DFT results

With DFT-HSE06, we obtain for a regular Si-Si bond with an added S atom near the Si₄O₅N₂/Si(001) interface (d_int = 0.1 Å (in a-Si₄O₅N₂, from interface #2)) (remark: one site in one model; a lower state of another sort isn't counted; the passivant doesn't stay bonded at the defect; includes a wider rearrangement of the stack; not checked against measurements) a passivation reaction energy (negative if exothermic) exchanging atoms with orthorhombic S8 (Fermi level at mid-gap of Si) of -0.67 eV and a passivation ΔE (exothermic negative) for reaction with H₂S giving off H₂, Fermi level at gap center of silicon of -0.25 eV.